With r²SCAN, we obtain for Sr2PtNiO6 (space group R-3) (-0.5% biaxial strain in the (11-20) plane) a mean atomic volume of 11.7 Å3/atom. With RS-DDH, we obtain for KCN (space group #160) a calculated direct band gap of 9.580 eV. With PET-OMat-S (machine-learned potential), we obtain for RuAg₆Pd₂ (space group #71) a formation enthalpy of 0.19 eV/atom. Calculations on Sn₂GeTe₆ (space group #164) with rev-vdW-DF2 yield a mean atomic volume of 30.2 Å3/atom.